DFT results

Compound & Symmetry & Case & Functional & Remark & Result \\
\hline
Ta-Mg compound Ta3Mg & Pm-3n & - & DFT (PBEsol) & - & formation energy 0.36 eV/atom \\
Fe-Co-Pt compound FeCo5Pt6 & Cmmm & +3% biaxial (001) strain at constant perpendicular cell length & MACE-MPA-0 (machine-learned potential) & - & energy relative to the unstrained cell 36.97 meV/atom; mean in-plane stress, positive in tension 13.49 GPa \\
MoWCrN3 & P3m1 & - & MACE-MPA-0 (machine-learned potential) & - & lowest optical phonon at the zone centre (negative if imaginary) 118.2 cm⁻¹ \\
LiMnPO4 & P-42_1m & - & SevenNet-l3i5 (machine-learned potential) & not the ground state & energy relative to the I-4 order 32.36 meV/atom \\
CsRbAgInI6 & F-43m & - & DFT (PBEsol) & - & density 4.997 g/cm³; mean distance to the nearest neighbour 3.165 Å; lattice constant a 11.69 Å; mean distance from the I site to its 2 nearest neighbours 2.923 Å \\
TiCoNi2Al4 & Pm & - & revPBE & - & density of states within about 0.2 eV of the Fermi level 0.572 states/eV per atom \\
barium strontium titanium oxide BaSrTi2O6 & Cm & - & SevenNet-l3i5 (machine-learned potential) & - & volume 12.9 Å³/atom \\
TiWSi4 & Amm2 & -3.6% biaxial strain in the (001) plane, other dimensions held & PET-OMat-S (machine-learned potential) & - & energy relative to the unstrained cell 47.83 meV/atom; mean in-plane stress, positive in tension -16.39 GPa \\
Pb2SSe & R-3m & - & MACE-MPA-0 (machine-learned potential) & - & energy relative to the C2/m structure -0.62 meV/atom \\
CdMgSSe & P3m1 & - & DFT (PBEsol) & - & shear modulus (Hill average) 15.75 GPa; Young's modulus (Hill average) 43.12 GPa; elastic constant C11 77.44 GPa; elastic constant C12 46.76 GPa; elastic constant C13 40.12 GPa \\
tantalum niobium silicide TaNbSi2 & R-3m & - & DFT (PBE) & - & density of states within about 0.2 eV of the Fermi level 0.626 states/eV per atom \\
TaMoSiN & R3m & under 1.5 GPa & DFT (PBEsol) & - & volume 12.6 Å³/atom \\
Ge3Si13 & Cm & +1% [100] uniaxial strain & GFN1-xTB (tight binding) & - & volume 22.5 Å³/atom \\
Pt2SSe3 & P2_1/m & - & GFN1-xTB (tight binding) & doubtful: it relaxed to a cell whose proportions differ from the given one's by over 8% & density of states within about 0.4 eV of the Fermi level 0.139 states/eV per atom \\
InGaAl3N5 & R3m & +2% biaxial strain in the (0001) plane, other dimensions held & DFT (r2SCAN) & - & hole mass (harmonic mean over directions) 0.703 m_e \\
LaAlS3 & I-4m2 & - & DFT (PBEsol) & - & mean electron effective mass 0.42 m_e \\